Simulation summary

terbium ruthenate (Fd-3m, #227) was studied in DFT-r2SCAN, where its mean Bader atomic volume of terbium equals 13.3 Å³, its mean Bader atomic volume of ruthenium equals 11.1 Å³ and its mean Bader atomic volume of oxygen equals 11.8 Å³.

Within DFT-r2SCAN, Pd4TlSb2As (Imm2) is found to have a number of electrons in occupied 4d states per Pd atom of 9.3, a centroid of the occupied Pd 4d PDOS (E_F = 0) of -3.48 eV, a number of electrons in occupied 6s states per Tl atom of 1.6, a centroid of the occupied Tl 6s PDOS (E_F = 0) of -6.14 eV, a number of electrons in occupied 6p states per Tl atom of 1.7 and a number of electrons in occupied 5s states per Sb atom of 1.6.